Simulation summary

monoclinic ZnSiAsP (Cc) (carriers: electrons) was studied in PBEsol, with HSE06's band energies, where its μ_e (best axis, full e–ph matrix elements) equals 810 cm2/V·s, its product of the electron mobility and the 3/2 power of the relative DOS effective mass equals 180 cm2/V·s, its momentum relaxation time τ_m of electrons equals 130 fs, its thermopower magnitude at an electron density of 10¹⁸ cm⁻³ from the same model equals 340 μV K⁻¹, its acoustic-phonon resistivity share ρ_ac/ρ for electrons (nearest 5%) equals 25 % and its electron density-of-states effective mass (HSE06) equals 0.44 m₀. Ag2ZnSiTe4 (I-4) (carriers: electrons) was studied in PBEsol, with HSE06's band energies (remark: not converged), where its μ_e (best axis, full e–ph matrix elements) equals 1900 cm2/V·s, its electron mobility perpendicular to the c axis in a tetragonal, trigonal or hexagonal crystal equals 1700 cm2/V·s, its electron mobility along the c axis of a tetragonal, trigonal or hexagonal crystal equals 1900 cm2/V·s, its product of the electron mobility and the 3/2 power of the relative DOS effective mass equals 92 cm2/V·s and its momentum relaxation time τ_m of electrons equals 150 fs.